tetragonal strontium titanium trioxide, point defect V_Ti, total spin moment of 1 μB in the -1 charge state and 0 μB in the -2 charge state, with a metastable structure in the -1 charge state; HISS (remark: one charge is never the lowest (negative U); depends on the cell's size; may include a distortion of the host itself; such values missed their lab check); 1D effective phonon energy ħΩ, charge -1, -1/-2 CCD 33 meV; relaxation energy in charge state -2, from the equilibrium geometry of charge state -1 1.86 eV; Huang–Rhys factor for lattice relaxation after the charge-state change -1 → -2, evaluated in charge state -2 44; 1D effective phonon energy ħΩ, charge -2, -1/-2 CCD 38 meV; emission FWHM at 0 K for electron capture in charge state -1 0.64 eV
monoclinic zirconium(IV) oxide, point defect Se_O, 4-fold Zr-coordinated O site, mean distance 2.21 Å, total magnetic moment 1 μB for q = +5 and 0 μB for q = +4; r²SCAN (remark: it has rearranged away from the named sites; one charge is never the lowest (negative U); an unsure charge correction; one charge would lose its carrier to a band; such values missed their lab check); 1D effective phonon energy ħΩ, charge +5, +5/+4 CCD 30 meV; relaxation energy in charge state +4, from the equilibrium geometry of charge state +5 0.77 eV; Huang–Rhys factor for lattice relaxation after the charge-state change +5 → +4, evaluated in charge state +4 18; 1D effective phonon energy ħΩ, charge +4, +5/+4 CCD 34 meV; emission FWHM at 0 K for electron capture in charge state +5 0.49 eV
rhombohedral LaAlO3 (space group R-3c), Mg on Al's site, net spin 3 μB at charge +2 and 2 μB at charge +1; DD-r2SCAN (remark: such values missed their lab check); 1D effective phonon energy ħΩ, charge +2, +2/+1 CCD 29 meV; relaxation energy in charge state +1, from the equilibrium geometry of charge state +2 1.42 eV; Huang–Rhys factor for lattice relaxation after the charge-state change +2 → +1, evaluated in charge state +1 36; 1D effective phonon energy ħΩ, charge +1, +2/+1 CCD 35 meV; emission FWHM at 0 K for electron capture in charge state +2 0.63 eV
diamond-cubic Ge (space group Fd-3m), S on Ge's site next to Sn on Ge's site, net spin 1 μB at charge +1 and 0 μB at charge 0; DD-r2SCAN (remark: it has rearranged away from the named sites; one vibration describes it poorly; such values missed their lab check); 1D effective phonon energy ħΩ, charge +1, +1/0 CCD 15 meV; Huang–Rhys factor for lattice relaxation after the charge-state change +1 → 0, evaluated in charge state 0 4.4; 1D effective phonon energy ħΩ, charge 0, +1/0 CCD 14 meV
beta-gallium sesquioxide, Zr_Ga–V_Ga, at Ga sites with 4 O neighbors (average 1.84 Å) and 4 O neighbors (average 1.84 Å), spin moment 1 μB in the +1 charge state and 2 μB in the 0 charge state, with the +1 charge state in a metastable structure; DD-r2SCAN (remark: it has rearranged away from the named sites; one charge is never the lowest (negative U); may be a broken-symmetry spin state; its two charges lie on unlike sites; such values missed their lab check); 1D effective phonon energy ħΩ, charge +1, +1/0 CCD 31 meV; relaxation energy in charge state 0, from the equilibrium geometry of charge state +1 1.55 eV; Huang–Rhys factor for lattice relaxation after the charge-state change +1 → 0, evaluated in charge state 0 38; 1D effective phonon energy ħΩ, charge 0, +1/0 CCD 37 meV; emission FWHM at 0 K for electron capture in charge state +1 0.62 eV
zinc-blende gallium monoarsenide (space group F-43m, cubic), Mg_Ga–H_i, total spin moment of 1 μB in the -1 charge state and 0 μB in the -2 charge state, with a metastable structure in the -1 charge state; HISS (remark: one charge is never the lowest (negative U); the pair isn't bound at some charges; such values missed their lab check); 1D effective phonon energy ħΩ, charge -1, -1/-2 CCD 12 meV; relaxation energy in charge state -2, from the equilibrium geometry of charge state -1 0.37 eV; Huang–Rhys factor for lattice relaxation after the charge-state change -1 → -2, evaluated in charge state -2 23; 1D effective phonon energy ħΩ, charge -2, -1/-2 CCD 15 meV; emission FWHM at 0 K for electron capture in charge state -1 0.19 eV